First-principles data

Formula & Space group & Case & Method & Remark & Electron effective mass [mₑ] \\
\hline
CaC2 & I4/mmm & -2.4% biaxial strain in the (110) plane & GLLB-SC & doubtful & 0.45 \\
AlGaS$_{3}$ & Pmm2 & - & HSE06 & - & 0.32 \\
ordered Ag$_{2}$ZnSi$_{0.5}$Ge$_{0.5}$Se$_{2}$Te$_{2}$ & C2 & - & HSE06 & - & 0.14 \\
C$_{4}$H$_{24}$Cl$_{2}$N$_{8}$NiO$_{8}$Se$_{4}$ & P$\bar{1}$ & - & HSE06 & - & 1.03 \\
NaBaTiBiO6 & F-43m & - & SCAN+rVV10 & - & 0.35 \\
CsBiS$_{2}$ & R3m & - & PBEsol & - & 0.22 \\
RuAsSe & P2$_{1}$ & - & PBEsol & - & 0.66 \\
Ta2O5 & C2/m & -2.25% biaxial strain in the (010) plane, other dimensions held & PBEsol & - & 0.69 \\